## amorphous HfO2 with 6.7 OH per nm², reaction [C4H9S]* + ZnEt2 → Et* + [C4H9S]ZnEt (ZnEt2 = diethylzinc) at a full inhibitor layer of butanethiol (bound by BuSH + OH* → C4H9S* + H2O; 3.3 per nm²), less one molecule per cell,, 1.19 nm² cell, gas at 10 Pa
transition-state theory on r2SCAN+rVV10 results
remark: not checked against measurements; one patch of a glass that a learned potential made; the product can fall back, so it assumes a further step that takes 1 s; with estimated vibrations
log10 of the net turnover frequency in s⁻¹ at 150 °C, neglecting competing reactions: -15.0
log10 of the net turnover frequency in s⁻¹ at 250 °C, neglecting competing reactions: -12.9
log10 of the net turnover frequency in s⁻¹ at 350 °C, neglecting competing reactions: -10.1

## clean Ru(0001), reaction Ru(acac)3 → Ru(acac)2* + acac* (Ru(acac)3 = tris(acetylacetonato)ruthenium), lateral cell area 1.57 nm², under 10 Pa of gas
transition-state theory on r2SCAN+rVV10 results
remark: this method missed its lab check on sticking probabilities; a higher saddle may lie on the way; crowded by its periodic images; the adsorbed molecule has a nearly broken bond; the product can fall back, so it assumes a further step that takes 1 s
log10 of the net turnover frequency in s⁻¹ at 150 °C, neglecting competing reactions: -2.3
log10 of the net turnover frequency in s⁻¹ at 250 °C, neglecting competing reactions: -1.8
log10 of the net turnover frequency in s⁻¹ at 350 °C, neglecting competing reactions: -1.4
log10 of the net turnover frequency in s⁻¹ at 450 °C, neglecting competing reactions: -1.1

## bare TiN(100), reaction [C6H6N]* + SiH3(NSi2H6) → NSi2H6* + [C6H6N]SiH3 at a full inhibitor layer of aniline (bound by aniline → C6H6N* + ½ H2; 4.5 per nm²), 1.78 nm² cell, gas at 10 Pa
transition-state theory on optB88-vdW//r2SCAN+rVV10 results
remark: not checked against measurements; a higher saddle may lie on the way; from a constrained structure, not a true saddle; its electronic state is in doubt; other bonds change too; the top may be a constrained point on the way into the layer; with estimated vibrations
log10 of the net turnover frequency in s⁻¹ at 150 °C, neglecting competing reactions: -34.4
log10 of the net turnover frequency in s⁻¹ at 250 °C, neglecting competing reactions: -28.5
log10 of the net turnover frequency in s⁻¹ at 350 °C, neglecting competing reactions: -24.5

## clean W(110), reaction Hf(NMe2)4 → Hf(NMe2)3* + NMe2* (Hf(NMe2)4 = tetrakis(dimethylamido)hafnium) at a full inhibitor layer of chlorotrimethylsilane (bound by SiMe3Cl → SiC3H9* + Cl*; 2.0 per nm²), lateral cell area 1.48 nm², under 10 Pa of gas
transition-state theory on optB88-vdW//r2SCAN+rVV10 results
remark: not checked against measurements; a product has no bond to the surface, and might desorb; from a constrained structure, not a true saddle; the inhibitors move aside, over an unknown barrier; the product can fall back, so it assumes a further step that takes 1 s; the top may be a constrained point on the way into the layer; with estimated vibrations
log10 of the net turnover frequency in s⁻¹ at 150 °C, neglecting competing reactions: -6.3

## clean TiSi$_2$(001) with the C54 structure, reaction Hf(NMe2)4 → C8H23HfN4* + H* (by C-H scission; Hf(NMe2)4 = tetrakis(dimethylamido)hafnium) at a full inhibitor layer of butanal (bound by butanal → C4H7O* + H*; 3.8 per nm²), less one molecule per cell,, lateral cell area 1.57 nm², under 10 Pa of gas
transition-state theory on r2SCAN+rVV10 results
remark: not checked against measurements; a product has no bond to the surface, and might desorb; assumes that the H is carried off; the inhibitors move aside, over an unknown barrier; the slab has a lower form; with estimated vibrations
log10 of the net turnover frequency in s⁻¹ at 150 °C, neglecting competing reactions: -9.4
log10 of the net turnover frequency in s⁻¹ at 250 °C, neglecting competing reactions: -9.1
log10 of the net turnover frequency in s⁻¹ at 350 °C, neglecting competing reactions: -8.8

## amorphous Ta2O5 with 4.7 OH per nm², carrying the product of O-H* + Mo(NMe2)4 → O-Mo(NMe2)3* + HNMe2 (with further changes of bonds), reaction Mo(NMe2)2(NMe2·H)* + H2 → MoH(NMe2)(NMe2·H)* + HNMe2, lateral cell area 1.27 nm², under 10 Pa of gas
transition-state theory on rev-vdW-DF2//r2SCAN+rVV10 results
remark: not checked against measurements; one patch of a glass that a learned potential made; the precursor's own reaction is doubtful; the slab has a lower form
log10 of the net turnover frequency in s⁻¹ at 150 °C, neglecting competing reactions: -8.1
log10 of the net turnover frequency in s⁻¹ at 250 °C, neglecting competing reactions: -6.0
log10 of the net turnover frequency in s⁻¹ at 350 °C, neglecting competing reactions: -4.6
log10 of the net turnover frequency in s⁻¹ at 450 °C, neglecting competing reactions: -3.6

## Si(100)-2×1:H, with a single H on every dimer atom, reaction Si-H* + Ru(tmm)(CO)3 → Si-Ru(CO)3(tmm·H)* (Ru(tmm)(CO)3 = tricarbonyl(trimethylenemethane)ruthenium), lateral cell area 1.18 nm², under 10 Pa of gas
transition-state theory on HSE06-D3(BJ)//r2SCAN+rVV10 results
remark: r2SCAN+rVV10 missed its lab check on sticking probabilities; from a constrained structure, not a true saddle; with estimated vibrations
log10 of the net turnover frequency in s⁻¹ at 450 °C, neglecting competing reactions: -6.9

## amorphous Si$_3$N$_4$ film surface with NH$_2$ and NH site densities of 4.3 and 4.3 nm⁻², respectively, reaction [C8H18O3P]* + Ru(tmm)(CO)3 → [C8H18O3P]Ru(tmm)(CO)2* + CO (Ru(tmm)(CO)3 = tricarbonyl(trimethylenemethane)ruthenium) at a full inhibitor layer of octylphosphonic acid (bound by OctPO3H2 + NH2* → PC8H18O3* + NH3; 4.3 per nm²), less one molecule per cell,, lateral cell area 1.16 nm², under 10 Pa of gas
transition-state theory on r2SCAN+rVV10 results
remark: not checked against measurements; a lower path may exist; a structure isn't fully relaxed; energies may be too low, as the slab itself rearranged; from a constrained structure, not a true saddle; its edge-sharing tetrahedra may be unusually reactive; one patch of a glass that a learned potential made; the final products' energy is unknown; the reference layer relaxed to a lower form; the slab has a lower form; with estimated vibrations
log10 of the net turnover frequency in s⁻¹ at 150 °C, neglecting competing reactions: -54.1
log10 of the net turnover frequency in s⁻¹ at 250 °C, neglecting competing reactions: -43.8
log10 of the net turnover frequency in s⁻¹ at 350 °C, neglecting competing reactions: -36.8

## a-Al$_2$O$_3$ with a surface OH coverage of 7.2 per nm², reaction O-H* + AsH3 → O-AsH2* + H2 (with that O pulled off the surface in the product's settled form, so that the unit has no bond to the surface), lateral cell area 1.11 nm², under 10 Pa of gas
transition-state theory on ωB97M-V//r2SCAN+rVV10 results
remark: r2SCAN+rVV10 missed its lab check on sticking probabilities; a lower path may exist; a product has no bond to the surface, and might desorb; includes a surface proton's move; one patch of a glass that a learned potential made; the slab has a lower form
log10 of the net turnover frequency in s⁻¹ at 150 °C, neglecting competing reactions: -20.6
log10 of the net turnover frequency in s⁻¹ at 250 °C, neglecting competing reactions: -16.6
log10 of the net turnover frequency in s⁻¹ at 350 °C, neglecting competing reactions: -13.9
log10 of the net turnover frequency in s⁻¹ at 450 °C, neglecting competing reactions: -11.9

## bare β-Mo2N(001), reaction Hf(NMe2)4 → Hf(NMe2)3* + NMe2* (Hf(NMe2)4 = tetrakis(dimethylamido)hafnium), lateral cell area 1.44 nm², under 10 Pa of gas
transition-state theory on rev-vdW-DF2//r2SCAN+rVV10 results
remark: this method missed its lab check on sticking probabilities; its electronic state is in doubt; r2SCAN+rVV10's magnetism here may be an artefact; the product can fall back, so it assumes a further step that takes 1 s; the saddle may be that of another motion; the slab has a lower form; with estimated vibrations
log10 of the net turnover frequency in s⁻¹ at 150 °C, neglecting competing reactions: -4.4
log10 of the net turnover frequency in s⁻¹ at 250 °C, neglecting competing reactions: -3.6
log10 of the net turnover frequency in s⁻¹ at 350 °C, neglecting competing reactions: -3.1
log10 of the net turnover frequency in s⁻¹ at 450 °C, neglecting competing reactions: -2.7

## clean Pt(111), reaction Hf(NMe2)4 → Hf(NMe2)3* + NMe2* (Hf(NMe2)4 = tetrakis(dimethylamido)hafnium) at a full inhibitor layer of butylphosphonic acid (bound by BuPO3H2 → PC4H10O3* + ½ H2; 4.8 per nm²), less one molecule per cell,, lateral cell area 1.67 nm², under 10 Pa of gas
transition-state theory on r2SCAN+rVV10 results
remark: not checked against measurements; a surface atom is drawn up, over an unknown barrier; from a constrained structure, not a true saddle; the final products' energy is unknown; the reference layer relaxed to a lower form; with estimated vibrations
log10 of the net turnover frequency in s⁻¹ at 150 °C, neglecting competing reactions: -40.6
log10 of the net turnover frequency in s⁻¹ at 250 °C, neglecting competing reactions: -34.2
log10 of the net turnover frequency in s⁻¹ at 350 °C, neglecting competing reactions: -29.9

## 0.50 ML O/Mo(110) in the (2×1) phase (3-fold hollow sites), reaction [C6H6N]* + HfCl4 → Cl* + [C6H6N]HfCl3* at a full inhibitor layer of aniline (bound by aniline → C6H6N* + ½ H2; 3.9 per nm²), lateral cell area 1.82 nm², under 10 Pa of gas
transition-state theory on optB88-vdW//r2SCAN+rVV10 results
remark: not checked against measurements; from a constrained structure, not a true saddle; the top may be a constrained point on the way into the layer; with estimated vibrations
log10 of the net turnover frequency in s⁻¹ at 150 °C, neglecting competing reactions: -9.8
log10 of the net turnover frequency in s⁻¹ at 250 °C, neglecting competing reactions: -8.4
log10 of the net turnover frequency in s⁻¹ at 350 °C, neglecting competing reactions: -9.0